First-principles data

We ran ensemble Monte Carlo (on r²SCAN's valleys corrected by HSE06, with an input set by hand) on orthorhombic BaYCuSe3 (barium yttrium copper selenide) (No. 63) (bands: hse06, direction: fastest, kelvin: 300, field: 100, length: 50, mass: 0.44) (remark: with an input chosen by hand) and found that its maximum drift velocity of electrons is 0.75 10⁷ cm/s, its field at which electrons reach 90% of their maximum velocity is 150 kV/cm, its field at the electrons' peak velocity is 190 kV/cm, its fall of the electrons' velocity between the field of its maximum and twice that field is 27 %, its drift velocity of electrons at 100 kV/cm is 0.46 10⁷ cm/s and its mean energy of electrons at 100 kV/cm is 0.066 eV.